Q: What does RPBE on rescaled rev-vdW-DF2 geometries give for subsurface O_i beneath Ni/Si-terminated NiSi(010) (axes b < a < c, weakest-bound atom of a 5.2 O atoms/nm² adlayer (3 per cell), rest left on the surface, most stable site 2.15–4.3 Å below the surface) (remark: the same calculation in rev-vdW-DF2 missed its lab check on pure metals; metastable, as a structure with a displaced host atom lies lower)?
A: The energy relative to adsorbed O is 3.18 eV.

Task: estimate the rev-vdW-DF2 result for subsurface O_i in Ru(0001) (6 O adatoms per cell (10.5 nm⁻²), the most weakly bound one moved to its preferred site between 2.15 and 4.3 Å deep while the rest remain adsorbed) (remark: this method missed its lab check on pure metals).
Answer: energy relative to adsorbed O 3.30 eV

Q: What does rev-vdW-DF2 give for subsurface O_i in Rh(100) (least strongly bound atom of the O adlayer (5.2 nm⁻², 3 per cell), lowest-energy site at a depth of up to 2.15 Å, other adatoms remaining on the surface) (remark: this method missed its lab check on pure metals)?
A: The energy relative to adsorbed O is 1.43 eV.

Q: What does r²SCAN+rVV10 on rescaled rev-vdW-DF2 geometries give for interstitial O in the subsurface region of the Si-terminated h-MoSi2(10-11) surface (7 O adatoms per cell (9.8 nm⁻²), the most weakly bound one moved to its preferred site between 2.15 and 4.3 Å deep while the rest remain adsorbed) (remark: the same calculation in rev-vdW-DF2 missed its lab check on pure metals; the layer reconstructs the surface, and other reconstructions may be lower)?
A: The energy relative to adsorbed O is 3.68 eV.

Q: What does rev-vdW-DF2 give for interstitial O in the subsurface of Al-terminated NiAl(100) (least strongly bound atom of the O adlayer (4.5 nm⁻², 3 per cell), lowest-energy site at a depth of up to 2.15 Å, other adatoms remaining on the surface) (remark: this method missed its lab check on pure metals; the layer reconstructs the surface, and other reconstructions may be lower; a host atom moved far off its site)?
A: The energy relative to adsorbed O is 1.93 eV.